Task: estimate the PET-OMAD-S (machine-learned potential) result for W$_3$Mo$_5$N$_8$ in #164 (-1% biaxial strain parallel to (0001)).
Answer: energy relative to the unstrained cell 3.911 meV/atom and mean in-plane stress, positive in tension -6.405 GPa

Q: What does DFT-r2SCAN give for Mn$_6$AuGaC$_2$ in #123 (+1% biaxial strain parallel to (100)) (remark: doubtful: it includes the strain energy of another functional's geometry)?
A: The energy relative to the unstrained cell is -3.882 meV/atom.

Task: estimate the Buckingham (force field) result for anatase titanium(IV) oxide (uniaxial [001] strain of +1.2%).
Answer: energy relative to the unstrained cell 0.835 meV/atom and uniaxial stress, positive in tension 1.957 GPa

Task: estimate the MACE-MPA-0 (machine-learned potential) result for Ni$_5$Pd$_3$ in #139 (-0.5% biaxial strain parallel to (001)).
Answer: energy relative to the unstrained cell 0.403 meV/atom and mean in-plane stress, positive in tension -1.026 GPa